Compound, Space group, Theory, Calculated band gap [eV]
vacancy-ordered double perovskite Rb2TiCl6, "Fm-3m, cubic", hybrid DFT (HSE06), 3.46
LiCdInO3, "C2/c, monoclinic", hybrid DFT (HSE06), 2.18
CaPbSb2Br4, "P2_1/m, monoclinic", hybrid DFT (HSE06), 1.63
RbAgTa2O6, R3m, DFT (r2SCAN), 2.63